Simulation summary

Task: estimate the r²SCAN result for Sr2IrAuAl4 (Amm2).
Answer: plasma energy 3.75 eV, RMS Fermi velocity 5.39 ×10⁵ m/s, interconnect figure of merit ρλ 20.0 ×10⁻¹⁶ Ω m², ħω_p,min 3.06 eV, maximum plasma energy ħω_p 4.52 eV and resistivity × MFP along the best axis 14.8 ×10⁻¹⁶ Ω m²

Task: estimate the r²SCAN result for tetragonal V₃Ni₄Pt (I4/mmm, #139).
Answer: V–Ni nearest-neighbor distance 2.52 angstrom and V–Pt nearest-neighbor distance 2.54 angstrom

Task: estimate the r²SCAN result for RaEuZr2O6 (P4/mmm).
Answer: electron DOS effective mass 0.62 m_0, Nc at 300 K 1.2e+19 per cm³, energy of the next same-spin conduction band above the lowest conduction band 0.00 eV, exchange splitting between the conduction band minima of the two spin channels 0.11 eV, valence band DOS mass 48 m_0 and valence-band effective DOS at 300 K 8.3e+21 per cm³

Q: What does r²SCAN give for tetragonal BaZr₂As₂O (P4/mmm, #123)?
A: The orbital-resolved DOS at EF for Ba 5d (eV⁻¹ per Ba atom) is 0.19, the orbital-resolved DOS at EF for Zr 4d (eV⁻¹ per Zr atom) is 0.86, the orbital-resolved DOS at EF for As 4s (eV⁻¹ per As atom) is 0.011, the orbital-resolved DOS at EF for As 4p (eV⁻¹ per As atom) is 0.15 and the orbital-resolved DOS at EF for O 2p (eV⁻¹ per O atom) is 0.059.

Q: What does r²SCAN give for tetragonal Cu₄Au₄In (I4/m, #87)?
A: The volume per atom is 15.6 Å³ per atom.

Q: What does r²SCAN give for orthorhombic Ca₂MgIn (Cmcm, #63)?
A: The C_abs/V of a small sphere in water (400–700 nm) is 35 μm²/μm³ and the C_abs/V of a small sphere in water (700–1350 nm) is 4.7 μm²/μm³.

Task: estimate the r²SCAN result for orthorhombic TiCuAl (Cmcm, #63).
Answer: lightness in the CIE L*a*b* color space 76, CIE a* 2, CIE b* 1 and C*ab 2

Q: What does r²SCAN give for tetragonal Ir₄Zn₂InSn (P4/mmm, #123)?
A: The principal component of the electric field gradient at the indium site is -0.34 ×10²¹ V/m², the (Vxx − Vyy)/Vzz at the In site is 0.00, the In quadrupolar coupling constant CQ (absolute value) is 6.35 MHz, the highest In NQR frequency is 1.06 MHz, the principal component of the electric field gradient at the tin site is 0.29 ×10²¹ V/m² and the (Vxx − Vyy)/Vzz at the Sn site is 0.00.

Task: estimate the r²SCAN result for orthorhombic Ta₅Nb₇ (Cmmm, #65).
Answer: volume per atom 18.0 Å³ per atom

Task: estimate the r²SCAN result for tetragonal Ta₂FePd (P4/mmm, #123).
Answer: net spin moment 0.32 Bohr magnetons per atom

Q: What does r²SCAN give for orthorhombic Ti₁₂AlSn₃ (Pmmm, #47)?
A: The titanium 3d occupation number per atom is 2.9, the DOS-weighted average of E − EF over occupied Ti 3d states is -1.32 eV, the aluminum 3p occupation number per atom is 2.8, the DOS-weighted average of E − EF over occupied Al 3p states is -2.22 eV, the tin 5s occupation number per atom is 1.4 and the DOS-weighted average of E − EF over occupied Sn 5s states is -8.33 eV.

Q: What does r²SCAN give for hexagonal PdAg₃Au₂ (P6/mmm, #191)?
A: The interband contribution to ε2 at 3 eV is 7.3 and the interband contribution to ε2 at 5 eV is 4.1.

Task: estimate the HSE06 result for monoclinic Ag₂AlCl₆ (C2/c, #15).
Answer: calculated band gap 0.00 eV

Q: What does r²SCAN+U give for orthorhombic CaMg₁₄TiO₁₆ (Pmmm, #47)?
A: The Mg–O nearest-neighbor distance is 2.01 angstrom, the Ti–O nearest-neighbor distance is 2.07 angstrom and the Ca–O nearest-neighbor distance is 2.14 angstrom.

Q: What does r²SCAN give for orthorhombic Ba₃Pd₂Sn₇ (Cmmm, #65)?
A: The interband contribution to ε2 at 0.5 eV is 60, the interband contribution to ε2 at 0.75 eV is 37, the interband contribution to ε2 at 1 eV is 34, the interband contribution to ε2 at 1.25 eV is 26, the interband contribution to ε2 at 1.5 eV is 19 and the interband contribution to ε2 at 2 eV is 15.

Task: estimate the HSE06 result for monoclinic Li₂CaZrS₄ (P2/m, #10).
Answer: calculated lowest direct bandgap 1.87 eV and calculated E_gap with SO coupling 1.84 eV